First-principles data

Q: What does transition-state theory on PBEsol with r2SCAN+rVV10's prefactor give for a single Sb adatom at a triangular-microfacet step edge (B step) on the (111) face of Au (remark: the same calculation in r2SCAN+rVV10 missed its lab check on barriers)?
A: The downhill hop rate across the step edge, per path, 25 °C is 1.3 s⁻¹, the downhill hop rate across the step edge, per path, 100 °C is 400 s⁻¹, the downhill hop rate across the step edge, per path, 250 °C is 260000 s⁻¹ and the downhill hop rate across the step edge, per path, 400 °C is 9.7e+06 s⁻¹.

Task: estimate the transition-state theory on r2SCAN+rVV10 result for a single Ir adatom at a triangular-microfacet step edge (B step) on the (111) face of Ag (remark: this method missed its lab check on barriers; the adatom is metastable, as it's lower once it enters or rearranges the surface; functionals disagree on its spin).
Answer: downhill hop rate across the step edge, per path, 25 °C 27 s⁻¹, downhill hop rate across the step edge, per path, 100 °C 4000 s⁻¹, downhill hop rate across the step edge, per path, 250 °C 1.2e+06 s⁻¹ and downhill hop rate across the step edge, per path, 400 °C 2.9e+07 s⁻¹